Simulation summary

Calculations on Pb2HfTiO6 (#225) with GW (G0W0 from HSE06) (remark: doubtful: the step to a band edge, which was taken from another method's bands, may not hold here) yield a computed band gap of 3.30 eV. Calculations on niobium trisulphide-I ((001) biaxial strain, ε∥ = +1.6%, ε⊥ = 0) with HSE06+D3 yield a mean distance to the nearest neighbour of 2.231 Å, a shortest distance from S to its first shell of neighbours of 1.989 Å and a longest distance from S to its first shell of neighbours of 2.681 Å. With DFT (PBEsol), we obtain for Pd3NiCu2 (#123) a lattice constant a of 2.926 Å, a lattice constant c of 9.029 Å, a density of 10.85 g/cm³ and a mean distance to the nearest neighbour of 2.553 Å. Calculations on In6P4SbAs (#21) with DFT (PBEsol) yield a shear modulus (Hill average) of 27.83 GPa, a Young's modulus (Hill average) of 72.19 GPa, a Poisson's ratio (Hill average) of 0.297, a Vickers hardness (empirical estimate) of 4.203 GPa, a longitudinal speed of sound in a polycrystal of 4.333 km/s and a transverse speed of sound in a polycrystal of 2.329 km/s. Calculations on V7Mn (#139) with DFT (PBEsol) (remark: without LO-TO splitting) yield a top optical phonon of 300 cm-1. With HISS, we obtain for YCoGa5 (P4/mmm) (on the lattice of UCoGa5) a density of states within about 0.2 eV of the Fermi level of 0.224 states/eV per atom. Calculations on BaSrLaNbO6 (Cm) with r2SCAN meta-GGA yield an onset of strong absorption (10 per μm) of 4.425 eV, a reflectance at 589 nm of 13.98 %, a refractive index at 589 nm of 2.194, an extinction coefficient at 589 nm of 0.000, a refractive index at 193 nm of 2.477 and an extinction coefficient at 193 nm of 0.782. Calculations on BeZn3S4 (#215) with PET-MAD-S 1.6 (machine-learned potential) yield a volume of 18.2 Å³/atom. With DFT (PBEsol), we obtain for PbHg2Zn3Se6 (#25) (cell parameters taken from CdHg2Zn3Se6) a computed band gap of 0.54 eV. Calculations on C3H5Br5NNb (#33) with HSE06+D3(BJ) yield a lowest optical phonon at the zone centre (negative if imaginary) of 13.71 cm⁻¹. Calculations on Sc3GeN (Pm-3m) with DFT-LDA (remark: without LO-TO splitting) yield a top optical phonon of 577 cm-1. Calculations on Ba6Cr3O14 (P3) (on the lattice of Ba6Mo3O14) with DFT (PBEsol) yield a density of states within about 0.4 eV of the Fermi level of 0.447 states/eV per atom, a spin polarisation near the Fermi level of 74.21 % and a largest spin moment on one atom of 1.151 μB. Calculations on USb (Pm-3m) with DFT (PBEsol) yield a bulk modulus of 94 GPa. When it is measured, the bulk modulus is 84 GPa (8-coordinate, high-pressure phase). With DFT (PBEsol), we obtain for Pd2PtCd2O8 (#12) an energy of formation of -0.70 eV/atom. Calculations on Sn2Ge9Si5 (#160) with PET-OMat-S (machine-learned potential) yield an energy of formation of 0.07 eV/atom. Calculations on In3Ga5Se5S3 (#156) with r2SCAN+D3(BJ) yield a computed band gap of 1.25 eV.